1. ordered PbS0.5Se0.5 (R-3m), neutral V_Se defect, 28-atom cell, from the pure elements: LDA formation energy 2.24 eV
2. Ga5InP6 (P1), neutral V_Ga defect (site 4 of 5), 24-atom cell, from the pure elements: rSCAN (remark: doubtful: it includes the strain energy of another functional's geometry) formation energy 4.71 eV
3. ordered Ga0.5Al0.5N (P3m1), neutral V_N defect (next to 3 Al and 1 Ga), 36-atom cell, from the pure elements: PET-OMat-S (machine-learned potential) formation energy 4.15 eV
4. ordered Ta0.5Nb0.5P (Imm2), neutral P_i defect, 32-atom cell, from the pure elements: PBEsol formation energy 3.24 eV
5. Ga2NiS4 (C2/m), neutral V_S defect (4-fold site), 28-atom cell, from the pure elements: MACE-MPA-0 (machine-learned potential) (remark: doubtful: it includes the strain energy of another functional's geometry) formation energy 0.92 eV
6. WMo3 (P4/mmm), neutral Mo vacancy (next to 4 Mo and 4 W), 32-atom cell, W-rich: PET-OMat-S (machine-learned potential) formation energy 3.14 eV
7. AgTi2 (I4/mmm), neutral Ti_Ag defect, under +2% of biaxial strain in the (001) plane, 27-atom cell, Ti-rich: PET-MAD-S 1.6 (machine-learned potential) formation energy 0.62 eV
8. CuBiSeO (P4/nmm), neutral V_Se defect, 32-atom cell, from the pure elements: SCAN (remark: doubtful: it includes the strain energy of another functional's geometry) formation energy 2.75 eV
9. AlGaO3 (R32), neutral V_Al defect, 40-atom cell, from the pure elements: r2SCAN formation energy 12.91 eV
10. Nb2PbBaO6 (Fm-3m), neutral Ba_i defect, 30-atom cell, from the pure elements: PBEsol formation energy 6.38 eV
11. InGaAs2 (P1), neutral In-on-Ga antisite (site 1 of 3), 24-atom cell, from the pure elements: SCAN (remark: doubtful: it includes the strain energy of another functional's geometry) formation energy 0.18 eV
12. LiCsH4SO5 (Cm), neutral V_H defect (site 2 of 3), 24-atom cell, from the pure elements: PBE formation energy 2.70 eV
13. Ga3CuLa (I4mm), neutral Ga_Cu defect, 25-atom cell, from the pure elements: PET-OMAD-S (machine-learned potential) formation energy 0.12 eV
14. Co2Sr2O5 (P4/mmm), neutral V_Co defect (14-fold site), 36-atom cell, from the pure elements: SCAN (remark: doubtful: it includes the strain energy of another functional's geometry) formation energy 3.30 eV
15. ordered W0.25Mo0.75Se2 (Pmm2), neutral Se_Mo defect (site 2 of 3), 24-atom cell, from the pure elements: PBE+D3(BJ) formation energy 5.15 eV
16. NbTiZrN3 (Imm2), neutral Zr_Nb defect, 30-atom cell, from the pure elements: BLYP (remark: doubtful: it includes the strain energy of another functional's geometry) formation energy -1.23 eV
17. ordered W0.25Mo0.75SSe (Pm), neutral V_Se defect (site 4 of 4), 24-atom cell, from the pure elements: LDA (remark: doubtful: it includes the strain energy of another functional's geometry) formation energy 3.06 eV
18. Be5O4S (R3m), neutral V_Be defect (site 4 of 5), 40-atom cell, from the pure elements: MACE-MPA-0 (machine-learned potential) formation energy 3.86 eV
19. α-BiB3O6, neutral V_O defect (site 1 of 3), 30-atom cell, from the pure elements: SevenNet-l3i5 (machine-learned potential) formation energy 5.84 eV
20. breithauptite (NiSb) (P6_3/mmc), neutral V_Ni defect, 48-atom cell, Sb-rich: PBEsol (remark: doubtful: it includes the strain energy of another functional's geometry) formation energy 0.28 eV
21. Mg6S5Se (P3m1), neutral Mg_i defect, 36-atom cell, from the pure elements: PBEsol formation energy 2.61 eV
22. NbAlBa3O7 (I4mm), neutral Ba_i defect, 24-atom cell, from the pure elements: PBE (remark: doubtful: it includes the strain energy of another functional's geometry) formation energy 6.03 eV
23. Mo2TiWTe8 (P3m1), neutral Ti_Mo defect (site 1 of 2), 36-atom cell, from the pure elements: vdW-DF-C09 (remark: doubtful: it includes the strain energy of another functional's geometry) formation energy -0.82 eV
24. Bi2Sb2SeTe5, neutral Te vacancy (site 3 of 5) in a sheet, 20-atom cell, from the pure elements: r2SCAN (remark: doubtful: it includes the strain energy of another functional's geometry) formation energy 1.90 eV